GaB4N3P2 (Cm); PBEsol; average distance from the Ga site to its 2 nearest neighbors: 2.533 Å
Sr2SnGaSi (Pm); r2SCAN; average distance from the Ga site to its 2 nearest neighbors: 2.415 Å
NaAgGa2S2Te2 (C2), in the unit cell of NaAgAl2S2Te2; r2SCAN (remark: doubtful: two programs disagree under PBEsol); average distance from the Ga site to its 2 nearest neighbors: 2.303 Å